When InGaAl₂O₆ in Cm is calculated with PBEsol, the calculated band gap is 2.56 eV.

We ran PBEsol on a (0001) film of Ce2O3 (about 12 Å thick, with Se for the outermost O) and found that its calculated band gap is 0.00 eV.

We ran PBEsol on ScVAlAs in Pmn2<sub>1</sub> and found that its calculated band gap is 0.00 eV.

When a (100) film of SnO2 (about 7 Å thick) is calculated with PBE0@PBE, the calculated band gap is 3.55 eV.

We ran PBE0 on NaLiS<sub>2</sub> in P3m1 and found that its calculated band gap is 2.99 eV.

When Ti2SiGe3 in P2/c is calculated with PBEsol, the calculated band gap is 0.00 eV.

We ran HSEsol on an ultrathin sheet of CdGeBr<sub>6</sub> and found that its calculated band gap is 2.64 eV.

We ran r²SCAN+D3(BJ) on a (0001) slab of GeO<sub>2</sub> (ca. 10 Å thick, outermost oxygen exchanged for selenium) and found that its calculated band gap is 0.17 eV.